Computed values

With r2SCAN+rVV10, we obtain for CrTeS in P3m1 an imaginary dielectric function ε_2 (interband only) at 0.5 eV of 6.8, an imaginary dielectric function ε_2 (interband only) at 0.75 eV of 18, an imaginary dielectric function ε_2 (interband only) at 1 eV of 15, an imaginary dielectric function ε_2 (interband only) at 1.25 eV of 9.7, an imaginary dielectric function ε_2 (interband only) at 1.5 eV of 13 and an imaginary dielectric function ε_2 (interband only) at 2 eV of 10. With r²SCAN, we obtain for Sr3Mg2Al4 in C2/m an imaginary dielectric function ε_2 (interband only) at 0.5 eV of 46, an imaginary dielectric function ε_2 (interband only) at 0.75 eV of 36, an imaginary dielectric function ε_2 (interband only) at 1 eV of 29, an imaginary dielectric function ε_2 (interband only) at 1.25 eV of 24, an imaginary dielectric function ε_2 (interband only) at 1.5 eV of 17 and an imaginary dielectric function ε_2 (interband only) at 2 eV of 18. With r²SCAN, we obtain for Rh3MgLa2P4 in P-4m2 an imaginary dielectric function ε_2 (interband only) at 3 eV of 12 and an imaginary dielectric function ε_2 (interband only) at 5 eV of 8.3. With r²SCAN, we obtain for Pt7ZrCa2P3 in I-4m2 an imaginary dielectric function ε_2 (interband only) at 0.5 eV of 25, an imaginary dielectric function ε_2 (interband only) at 0.75 eV of 27, an imaginary dielectric function ε_2 (interband only) at 1 eV of 33, an imaginary dielectric function ε_2 (interband only) at 1.25 eV of 29, an imaginary dielectric function ε_2 (interband only) at 1.5 eV of 32 and an imaginary dielectric function ε_2 (interband only) at 2 eV of 19. Calculations on Hg2Th in P6_3/mmc with r²SCAN yield an imaginary dielectric function ε_2 (interband only) at 0.5 eV of 16, an imaginary dielectric function ε_2 (interband only) at 0.75 eV of 50, an imaginary dielectric function ε_2 (interband only) at 1 eV of 23, an imaginary dielectric function ε_2 (interband only) at 1.25 eV of 43, an imaginary dielectric function ε_2 (interband only) at 1.5 eV of 43 and an imaginary dielectric function ε_2 (interband only) at 2 eV of 29. With r²SCAN, we obtain for ScPd4Ag in C2/m an imaginary dielectric function ε_2 (interband only) at 0.5 eV of 45, an imaginary dielectric function ε_2 (interband only) at 0.75 eV of 28, an imaginary dielectric function ε_2 (interband only) at 1 eV of 27, an imaginary dielectric function ε_2 (interband only) at 1.25 eV of 25, an imaginary dielectric function ε_2 (interband only) at 1.5 eV of 24 and an imaginary dielectric function ε_2 (interband only) at 2 eV of 26. Calculations on Ba3Al2Ge4 in C2/m with r²SCAN yield an imaginary dielectric function ε_2 (interband only) at 3 eV of 12 and an imaginary dielectric function ε_2 (interband only) at 5 eV of 7.1. Calculations on FeVNb2 in P4/mmm with r²SCAN yield an imaginary dielectric function ε_2 (interband only) at 0.5 eV of 122, an imaginary dielectric function ε_2 (interband only) at 0.75 eV of 77, an imaginary dielectric function ε_2 (interband only) at 1 eV of 46, an imaginary dielectric function ε_2 (interband only) at 1.25 eV of 41, an imaginary dielectric function ε_2 (interband only) at 1.5 eV of 35 and an imaginary dielectric function ε_2 (interband only) at 2 eV of 30. With r²SCAN, we obtain for PdLaPO in P4/nmm an imaginary dielectric function ε_2 (interband only) at 3 eV of 8.1 and an imaginary dielectric function ε_2 (interband only) at 5 eV of 4.3. With r²SCAN, we obtain for 413 MAX phase Ti4AlN3 an imaginary dielectric function ε_2 (interband only) at 3 eV of 9.3 and an imaginary dielectric function ε_2 (interband only) at 5 eV of 9.6. With r²SCAN, we obtain for Ni9Zn2Ge in P4/mmm an imaginary dielectric function ε_2 (interband only) at 0.5 eV of 68, an imaginary dielectric function ε_2 (interband only) at 0.75 eV of 77, an imaginary dielectric function ε_2 (interband only) at 1 eV of 69, an imaginary dielectric function ε_2 (interband only) at 1.25 eV of 48, an imaginary dielectric function ε_2 (interband only) at 1.5 eV of 35 and an imaginary dielectric function ε_2 (interband only) at 2 eV of 22. Calculations on Sr2Pt4ZnGa3 in P-4m2 with r²SCAN yield an imaginary dielectric function ε_2 (interband only) at 3 eV of 8.2 and an imaginary dielectric function ε_2 (interband only) at 5 eV of 4.3. Calculations on ScPt2Ga2 in P21/m with r²SCAN yield an imaginary dielectric function ε_2 (interband only) at 0.5 eV of 45, an imaginary dielectric function ε_2 (interband only) at 0.75 eV of 32, an imaginary dielectric function ε_2 (interband only) at 1 eV of 28, an imaginary dielectric function ε_2 (interband only) at 1.25 eV of 21, an imaginary dielectric function ε_2 (interband only) at 1.5 eV of 19 and an imaginary dielectric function ε_2 (interband only) at 2 eV of 16. Calculations on SnIn3Cu in C2/m with r²SCAN yield an imaginary dielectric function ε_2 (interband only) at 3 eV of 8.1 and an imaginary dielectric function ε_2 (interband only) at 5 eV of 2.6. With r2SCAN+rVV10, we obtain for IrNi3Te8 in C2/m an imaginary dielectric function ε_2 (interband only) at 3 eV of 9.9 and an imaginary dielectric function ε_2 (interband only) at 5 eV of 6.2. Calculations on Bi4Ba10O3 in I4/mmm with r2SCAN+rVV10 yield an imaginary dielectric function ε_2 (interband only) at 0.5 eV of 23, an imaginary dielectric function ε_2 (interband only) at 0.75 eV of 9.5, an imaginary dielectric function ε_2 (interband only) at 1 eV of 3.6, an imaginary dielectric function ε_2 (interband only) at 1.25 eV of 1.8, an imaginary dielectric function ε_2 (interband only) at 1.5 eV of 1.0 and an imaginary dielectric function ε_2 (interband only) at 2 eV of 3.9. Calculations on CoCuNaO4 in P2/m with r2SCAN+U yield an imaginary dielectric function ε_2 (interband only) at 0.5 eV of 4.2, an imaginary dielectric function ε_2 (interband only) at 0.75 eV of 3.8, an imaginary dielectric function ε_2 (interband only) at 1 eV of 5.0, an imaginary dielectric function ε_2 (interband only) at 1.25 eV of 6.4, an imaginary dielectric function ε_2 (interband only) at 1.5 eV of 7.0 and an imaginary dielectric function ε_2 (interband only) at 2 eV of 9.2. With r²SCAN, we obtain for Pd7Mg4Si6 in Im-3m an imaginary dielectric function ε_2 (interband only) at 3 eV of 12 and an imaginary dielectric function ε_2 (interband only) at 5 eV of 7.8. Calculations on V6PdPt in Pm-3 with r²SCAN yield an imaginary dielectric function ε_2 (interband only) at 0.5 eV of 123, an imaginary dielectric function ε_2 (interband only) at 0.75 eV of 72, an imaginary dielectric function ε_2 (interband only) at 1 eV of 56, an imaginary dielectric function ε_2 (interband only) at 1.25 eV of 53, an imaginary dielectric function ε_2 (interband only) at 1.5 eV of 53 and an imaginary dielectric function ε_2 (interband only) at 2 eV of 36. With r²SCAN, we obtain for Sc3Ag2Zn3 in P-62m an imaginary dielectric function ε_2 (interband only) at 0.5 eV of 77, an imaginary dielectric function ε_2 (interband only) at 0.75 eV of 55, an imaginary dielectric function ε_2 (interband only) at 1 eV of 28, an imaginary dielectric function ε_2 (interband only) at 1.25 eV of 22, an imaginary dielectric function ε_2 (interband only) at 1.5 eV of 20 and an imaginary dielectric function ε_2 (interband only) at 2 eV of 16. Calculations on Zn2Rh3Ta in P4/mmm with r²SCAN yield an imaginary dielectric function ε_2 (interband only) at 0.5 eV of 49, an imaginary dielectric function ε_2 (interband only) at 0.75 eV of 50, an imaginary dielectric function ε_2 (interband only) at 1 eV of 37, an imaginary dielectric function ε_2 (interband only) at 1.25 eV of 34, an imaginary dielectric function ε_2 (interband only) at 1.5 eV of 26 and an imaginary dielectric function ε_2 (interband only) at 2 eV of 17. Calculations on AgY2S in Cmcm with r²SCAN yield an imaginary dielectric function ε_2 (interband only) at 0.5 eV of 60, an imaginary dielectric function ε_2 (interband only) at 0.75 eV of 45, an imaginary dielectric function ε_2 (interband only) at 1 eV of 26, an imaginary dielectric function ε_2 (interband only) at 1.25 eV of 19, an imaginary dielectric function ε_2 (interband only) at 1.5 eV of 15 and an imaginary dielectric function ε_2 (interband only) at 2 eV of 8.2. With r²SCAN, we obtain for GaCuPtPd in F-43m an imaginary dielectric function ε_2 (interband only) at 0.5 eV of 67, an imaginary dielectric function ε_2 (interband only) at 0.75 eV of 23, an imaginary dielectric function ε_2 (interband only) at 1 eV of 10, an imaginary dielectric function ε_2 (interband only) at 1.25 eV of 8.8, an imaginary dielectric function ε_2 (interband only) at 1.5 eV of 12 and an imaginary dielectric function ε_2 (interband only) at 2 eV of 12. Calculations on InZn3Au12 in P4/mmm with r²SCAN yield an imaginary dielectric function ε_2 (interband only) at 0.5 eV of 64, an imaginary dielectric function ε_2 (interband only) at 0.75 eV of 25, an imaginary dielectric function ε_2 (interband only) at 1 eV of 12, an imaginary dielectric function ε_2 (interband only) at 1.25 eV of 6.6, an imaginary dielectric function ε_2 (interband only) at 1.5 eV of 4.4 and an imaginary dielectric function ε_2 (interband only) at 2 eV of 7.6.